HSE06 predicts that MnPt6Ni [P4/mmm] has an electronic density of states near the Fermi level (within about 0.2 eV) of 0.563 states/eV per atom, a spin polarization P close to the Fermi level of 4.68 % and a largest local spin magnetic moment μ_spin of 4.291 μB.
SCAN predicts that VCrFe4 [F-43m] (remark: doubtful) has an electronic density of states near the Fermi level (within about 0.2 eV) of 0.381 states/eV per atom, a spin polarization P close to the Fermi level of 29.45 % and a largest local spin magnetic moment μ_spin of 3.192 μB.
optB88-vdW gives LaFeSi [P4/nmm] (+3% (100) biaxial strain, out-of-plane dimension fixed) an electronic density of states near the Fermi level (within about 0.2 eV) of 0.973 states/eV per atom, an energy difference ΔE with respect to the unstrained lattice of 17.59 meV per atom and an average in-plane stress (tensile positive) of 4.319 GPa.
LDA predicts that Co2PtPd [P4/nmm] has an electronic density of states near the Fermi level (within about 0.2 eV) of 0.968 states/eV per atom, a spin polarization P close to the Fermi level of -54.17 %, a VRH shear modulus G of 120.8 GPa, an E_Hill of 313.5 GPa, a c11 of 470.2 GPa and a c12 of 118.1 GPa.
r²SCAN predicts that YScAu2Cd2 [P4/mmm] (+3% biaxial strain in the (110) plane, other dimensions held) has an electronic density of states near the Fermi level (within about 0.2 eV) of 0.471 states/eV per atom, an energy difference ΔE with respect to the unstrained lattice of 21.86 meV per atom and an average in-plane stress (tensile positive) of 5.354 GPa.
r²SCAN gives MnCoAl [I4mm] (remark: doubtful: it relaxed to a cell whose proportions differ from the given one's by over 8%) an electronic density of states near the Fermi level (within about 0.2 eV) of 0.180 states/eV per atom, an average Fermi velocity of 8.680 10⁵ m/s, a spin polarization P close to the Fermi level of 91.18 %, a largest local spin magnetic moment μ_spin of 3.629 μB and an orbital magnetic moment μL of the most magnetic species of 0.016 μB.
LDA gives ordered IrNiGe1.5Si0.5 [Pm] (+1.5% (010) biaxial strain) an electronic density of states near the Fermi level (within about 0.2 eV) of 0.334 states/eV per atom and an average in-plane stress (tensile positive) of 2.833 GPa.
HSE06 gives CoAu3Al4 [P-3m1] (at the lattice parameters of CoAu3Sn4) an electronic density of states near the Fermi level (within about 0.2 eV) of 0.457 states/eV per atom.